Simulation summary

According to rVV10, monoclinic Ge4H8N2S2 in C2/c has a bulk modulus of 13 GPa.
According to PET-MAD-S 1.6+D3(BJ) (machine-learned potential), FrK2AgAu2Sb2 in C2/m has a bulk modulus of 23 GPa.
At the PET-OMat-S (machine-learned potential) level, orthorhombic AuInS2 in Pna21 shows a bulk modulus of 19 GPa.
At the MACE-MPA-0 (machine-learned potential) level, double perovskite Ba2CdWO6 in Fm-3m shows a bulk modulus of 110 GPa.
According to optPBE-vdW, orthorhombic InGaPSb in P2221 (on the lattice of InAlPSb) has a bulk modulus of 50 GPa.
At the PBEsol level, tetragonal LaRhGa4Si2 in P4/mmm shows a bulk modulus of 102 GPa.
At the PBEsol level, cubic HfMnIrSn in F-43m shows a bulk modulus of 213 GPa.
According to r2SCAN, W3Ru4Ti in I4/mmm has a bulk modulus of 291 GPa.
According to MACE-MPA-0 (machine-learned potential), Ca2IrInO6 in C2/m has a bulk modulus of 135 GPa.
At the SevenNet-l3i5 (machine-learned potential) level, tetragonal Ce2Co2SnGeH2 in P4mm shows a bulk modulus of 83 GPa.
According to HSE06, tetragonal In2MoO6 in I-42m has a bulk modulus of 152 GPa.
According to PET-OMAD-S (machine-learned potential), W2GaC in R3m has a bulk modulus of 196 GPa.